DFT results

1. sublimation Cu3(C5HF6N2)3(s) → Cu3(C5HF6N2)3(g) (C5HF6N2 has SMILES FC(F)(F)c1cc(C(F)(F)F)[n-]n1), molecular crystal, space group P-1, Z = 2 in the primitive cell: rev-vdW-DF2 (remark: this method missed its lab check on differences between like compounds; probably too high, as the crystal has no thermal expansion or disorder; a very soft mode may overstate the entropy and pressure) solid-to-vapor entropy change at 1 bar and 298 K 289 J/(mol K)
2. gas-phase ion-pair formation e⁻ + IrCp(CO)(NH3) → IrCp(NH3)⁻ (rearranged) + CO⁺ + e⁻: r2SCAN-D4//ωB97X-D3(BJ) (remark: not checked against measurements) thermochemical threshold at 0 K 16.65 eV
3. fluorinated monoclinic HfO2(-111), with 18.3 F per nm², reaction Hf* + F* + CH3COOH(g) → Hf(CH3COO)* + HF(g) at a top Hf atom (originally bonded to already come out onto the surface, 6.3 Å from its site, and has 6 F), in a rebuilt form of the surface, 1.31 nm² cell: ωB97M-V//r2SCAN+rVV10 (remark: not checked against measurements; a state may be metastable; the surface has many rebuilt forms, and lower ones may exist; the surface is metastable, as it has a lower form) reaction energy ΔE for taking up the ligand -0.35 eV
4. 4H-SiC [P63mc], N on C's site next to P on C's site, 4H polytype, charge +1, spin 1/2, on the hexagonal site of C and the hexagonal site of C, about C1 symmetry, nucleus: N with 4 Si at 1.88 to 1.90 Å, part of the defect, 1.88 Å from the atom with the most spin: r2SCAN on HSE06 geometries (remark: sensitive to the k-mesh; in a test radical the isotropic part was over 25% off the all-electron value) a_iso(¹⁴N) 53.0 MHz, ¹⁴N anisotropic hyperfine constant b (A∥ = a + 2b) 1.48 MHz
5. hydrogenated amorphous SiCN with 21 atomic percent hydrogen (simulated as Si46N32C26H28), one HF molecule, at the diffusion bottleneck of one model cell, within a ring of 9 silicon, 4 carbon and 5 nitrogen atoms, centred 1.35 Å from the nearest atom of the undistorted glass, with a closest contact of 1.80 Å between H and H: r2SCAN+rVV10 (remark: not checked against measurements; the glass is a bond-switching model; for the intact gas, which may also react with the glass) activation energy for permeation, from the gas phase to the top of the easiest path through the glass 0.89 eV, E_a for diffusion (highest transition state on the easiest route through the glass vs. the most stable site) 1.67 eV, ZPE correction to the permeation barrier 0.07 eV
6. Au atom occupying an Ta site in amorphous TaC, site average: PBEsol on r2SCAN geometries (remark: not checked against measurements; a learned potential made the glass; some hops end in hardly any well; some hops differ from the host atom's; other atoms move most in some hops; some hops don't start from their lowest state; only 2 sites gave a value; sites were chosen for an easy hop of the host's atom) vacancy-hop activation energy relative to Ta self-diffusion (migration barrier difference minus binding energy) -1.94 eV
7. amorphous multicomponent oxide with In, Ga and Zn cations in a mole ratio of 1:3:2, O atom (bonded to 1 In, 1 Ga and 1 Zn; 2.89 Å from the defect) at interstitial H (charge +1; as a hydroxyl; nearest metals Zn at 2.5 Å, In at 2.5 Å, Ga at 2.5 Å, Zn at 2.6 Å and In at 2.7 Å): r²SCAN (remark: such values missed their lab check; a learned potential made the glass) ¹⁷O NMR quadrupolar coupling parameter C_Q 5.51 MHz, quadrupolar asymmetry parameter η_Q 0.41
8. bare Cu(111), reaction [C2H5O]* + Ru(EtCp)2 → EtCp* + [C2H5O]Ru(EtCp) (Ru(EtCp)2 = bis(ethylcyclopentadienyl)ruthenium) at a full inhibitor layer of ethanol (bound by EtOH → C2H5O* + ½ H2; 4.7 per nm²), 1.48 nm² cell: optB88-vdW//r2SCAN+rVV10 (remark: not checked against measurements) reaction energy to the fully separated products, referenced to the separated reactants 2.07 eV